Relaxed structures from a DFT study of the reaction SiH2Br2(g) → SiH2Br* + Br* (dissociative adsorption; the two halves go to facing atoms of two dimer rows) at whichever two nearby dimer atoms give the lowest path (bare Ge and bare Ge) on clean Ge(001)-2×1

They can include metastable forms and reference structures, such as a clean host or a free molecule. Learned potentials proposed many of the starting structures, and made any amorphous part.

A slab (Br2Ge112H34Si), relaxed in r2SCAN+rVV10 with the first 64 atoms held:
149
Lattice="16.001 0 0 0 16.001 0 0 0 27.5" pbc="T T F"
H 2 0.829 6
H 6 0.829 6
H 10.001 0.829 6
H 14.001 0.829 6
H 2 3.171 6
H 6 3.171 6
H 10.001 3.171 6
H 14.001 3.171 6
H 2 4.829 6
H 6 4.829 6
H 10.001 4.829 6
H 14.001 4.829 6
H 2 7.171 6
H 6 7.171 6
H 10.001 7.171 6
H 14.001 7.171 6
H 2 8.83 6
H 6 8.83 6
H 10.001 8.83 6
H 14.001 8.83 6
H 2 11.172 6
H 6 11.172 6
H 10.001 11.172 6
H 14.001 11.172 6
H 2 12.83 6
H 6 12.83 6
H 10.001 12.83 6
H 14.001 12.83 6
H 2 15.172 6
H 6 15.172 6
H 10.001 15.172 6
H 14.001 15.172 6
Ge 2 2 7
Ge 6 2 7
Ge 10.001 2 7
Ge 14.001 2 7
Ge 2 6 7
Ge 6 6 7
Ge 10.001 6 7
Ge 14.001 6 7
Ge 2 10.001 7
Ge 6 10.001 7
Ge 10.001 10.001 7
Ge 14.001 10.001 7
Ge 2 14.001 7
Ge 6 14.001 7
Ge 10.001 14.001 7
Ge 14.001 14.001 7
Ge 0 2 8.414
Ge 4 2 8.414
Ge 8.001 2 8.414
Ge 12.001 2 8.414
Ge 0 6 8.414
Ge 4 6 8.414
Ge 8.001 6 8.414
Ge 12.001 6 8.414
Ge 0 10.001 8.414
Ge 4 10.001 8.414
Ge 8.001 10.001 8.414
Ge 12.001 10.001 8.414
Ge 0 14.001 8.414
Ge 4 14.001 8.414
Ge 8.001 14.001 8.414
Ge 12.001 14.001 8.414
Ge 4.069 -0.001 9.825
Ge 7.999 0.001 9.834
Ge 12.057 -0.001 9.833
Ge 4.022 3.998 9.823
Ge 7.955 4.005 9.834
Ge 12.022 4 9.822
Ge 15.949 3.998 9.821
Ge 4.059 8 9.824
Ge 7.961 7.992 9.809
Ge 12.041 8 9.822
Ge 15.989 7.998 9.821
Ge 4.013 12.002 9.823
Ge 7.934 12.007 9.817
Ge 12.011 12.004 9.82
Ge 15.947 12.006 9.815
Ge 15.983 15.998 9.834
Ge 1.978 3.998 11.144
Ge 2.028 8.002 11.149
Ge 9.993 8.002 11.124
Ge 1.968 12.001 11.145
Ge 9.964 12.034 11.131
Ge 2.036 15.999 11.144
Ge 9.996 4.013 11.164
Ge 10.037 15.992 11.181
Ge 5.978 3.995 11.33
Ge 13.98 3.983 11.321
Ge 6.022 7.999 11.334
Ge 14.019 7.996 11.309
Ge 5.967 12.006 11.324
Ge 13.983 12.024 11.306
Ge 6.038 15.995 11.333
Ge 14.021 15.985 11.347
Ge 2.005 1.999 12.534
Ge 2.008 5.998 12.532
Ge 9.977 6.028 12.544
Ge 1.992 10.003 12.541
Ge 9.898 10.012 12.455
Ge 2.009 14 12.537
Ge 9.998 2.013 12.556
Ge 10.034 13.995 12.577
Ge 14.036 10.012 12.73
Ge 6.007 1.995 12.793
Ge 14.007 1.993 12.799
Ge 6.004 5.989 12.791
Ge 14.042 5.992 12.765
Ge 5.998 10.01 12.782
Ge 6.028 13.996 12.797
Ge 13.984 13.986 12.827
Ge 11.869 10.098 13.881
Ge 3.92 1.869 14.129
Ge 0.096 2.122 14.131
Ge 8.087 2.108 14.149
Ge 0.103 5.864 14.132
Ge 8.096 5.856 14.119
Ge 11.958 5.963 14.111
Ge 3.918 6.13 14.129
Ge 3.915 9.874 14.121
Ge 0.077 10.135 14.14
Ge 8.081 10.176 14.105
Ge 0.092 13.864 14.13
Ge 3.931 14.131 14.124
Ge 11.926 1.818 14.152
Ge 8.105 13.822 14.152
Ge 11.891 14.041 14.183
Ge 3.021 3.999 14.916
Ge 0.986 8.003 14.911
Ge 3.028 12.004 14.914
Ge 0.995 15.992 14.916
Ge 8.993 15.963 14.912
Ge 10.941 3.897 14.963
Ge 11.124 8.089 15.028
Ge 8.595 8.021 15.182
Ge 11.12 11.949 15.308
Ge 0.628 3.992 15.748
Ge 3.379 8.006 15.741
Ge 0.637 12.005 15.749
Ge 3.385 15.997 15.74
Ge 11.371 15.952 15.746
Ge 8.558 3.999 15.768
Ge 8.582 11.961 15.812
H 13.793 11.204 17.134
Si 12.31 11.175 17.221
Br 8.048 8.022 17.466
Br 11.915 8.87 17.478
H 11.883 11.613 18.571

A slab (Br2Ge112H34Si), relaxed in r2SCAN+rVV10 with the first 64 atoms held:
149
Lattice="16.001 0 0 0 16.001 0 0 0 27.5" pbc="T T F"
H 2 0.829 6
H 6 0.829 6
H 10.001 0.829 6
H 14.001 0.829 6
H 2 3.171 6
H 6 3.171 6
H 10.001 3.171 6
H 14.001 3.171 6
H 2 4.829 6
H 6 4.829 6
H 10.001 4.829 6
H 14.001 4.829 6
H 2 7.171 6
H 6 7.171 6
H 10.001 7.171 6
H 14.001 7.171 6
H 2 8.83 6
H 6 8.83 6
H 10.001 8.83 6
H 14.001 8.83 6
H 2 11.172 6
H 6 11.172 6
H 10.001 11.172 6
H 14.001 11.172 6
H 2 12.83 6
H 6 12.83 6
H 10.001 12.83 6
H 14.001 12.83 6
H 2 15.172 6
H 6 15.172 6
H 10.001 15.172 6
H 14.001 15.172 6
Ge 2 2 7
Ge 6 2 7
Ge 10.001 2 7
Ge 14.001 2 7
Ge 2 6 7
Ge 6 6 7
Ge 10.001 6 7
Ge 14.001 6 7
Ge 2 10.001 7
Ge 6 10.001 7
Ge 10.001 10.001 7
Ge 14.001 10.001 7
Ge 2 14.001 7
Ge 6 14.001 7
Ge 10.001 14.001 7
Ge 14.001 14.001 7
Ge 0 2 8.414
Ge 4 2 8.414
Ge 8.001 2 8.414
Ge 12.001 2 8.414
Ge 0 6 8.414
Ge 4 6 8.414
Ge 8.001 6 8.414
Ge 12.001 6 8.414
Ge 0 10.001 8.414
Ge 4 10.001 8.414
Ge 8.001 10.001 8.414
Ge 12.001 10.001 8.414
Ge 0 14.001 8.414
Ge 4 14.001 8.414
Ge 8.001 14.001 8.414
Ge 12.001 14.001 8.414
Ge 4.063 0 9.824
Ge 7.989 0.004 9.828
Ge 12.056 0 9.832
Ge 15.982 -0.001 9.832
Ge 4.016 3.998 9.82
Ge 7.942 4.004 9.826
Ge 12.021 3.999 9.819
Ge 15.952 3.997 9.815
Ge 4.058 8.001 9.824
Ge 7.961 7.999 9.812
Ge 12.043 8.002 9.824
Ge 15.988 8.001 9.822
Ge 4.018 12.002 9.823
Ge 7.952 11.994 9.837
Ge 12.02 12 9.826
Ge 15.95 12.005 9.818
Ge 1.974 3.997 11.144
Ge 9.985 3.993 11.144
Ge 2.027 8.004 11.149
Ge 9.996 8.007 11.129
Ge 1.973 12.003 11.145
Ge 2.032 15.997 11.146
Ge 9.995 12.01 11.171
Ge 10.027 15.992 11.162
Ge 5.969 3.995 11.326
Ge 13.986 3.979 11.307
Ge 6.02 8.006 11.336
Ge 14.018 8.007 11.313
Ge 5.971 12.009 11.327
Ge 13.986 12.029 11.315
Ge 6.031 15.998 11.329
Ge 14.021 15.987 11.343
Ge 2 1.999 12.534
Ge 9.986 2.005 12.55
Ge 2 5.998 12.53
Ge 9.928 6.013 12.508
Ge 2 10.004 12.539
Ge 9.925 9.973 12.542
Ge 2.002 14 12.542
Ge 10.027 14.009 12.561
Ge 14.052 5.988 12.74
Ge 5.998 1.997 12.789
Ge 14.006 1.997 12.791
Ge 5.984 5.99 12.782
Ge 6 10.017 12.788
Ge 14.043 10.018 12.751
Ge 6.024 14.005 12.794
Ge 13.977 13.997 12.829
Ge 11.952 5.954 14.042
Ge 11.938 10.142 14.034
Ge 11.922 1.83 14.137
Ge 3.914 1.871 14.129
Ge 0.09 2.124 14.13
Ge 8.075 2.114 14.146
Ge 0.097 5.865 14.132
Ge 8.067 5.855 14.112
Ge 3.907 6.131 14.127
Ge 3.917 9.878 14.123
Ge 0.091 10.145 14.141
Ge 8.066 10.195 14.143
Ge 8.103 13.839 14.14
Ge 0.084 13.866 14.135
Ge 3.93 14.137 14.124
Ge 11.874 14.07 14.158
Ge 10.917 3.911 14.921
Ge 3.013 4 14.916
Ge 0.983 8.006 14.909
Ge 11.084 8.051 14.878
Ge 3.029 12.011 14.912
Ge 0.99 15.994 14.918
Ge 8.996 15.978 14.907
Ge 8.58 8.017 15.175
Ge 11.119 12.049 15.366
Ge 3.382 0 15.742
Ge 0.62 3.993 15.749
Ge 3.375 8.007 15.74
Ge 11.376 15.974 15.742
Ge 8.546 4.008 15.76
Ge 0.641 12.011 15.759
Ge 8.578 12.007 15.827
H 13.834 11.402 16.975
Si 12.401 11.614 17.314
Br 8.256 7.97 17.501
H 11.893 10.4 18.004
Br 12.308 13.319 18.748
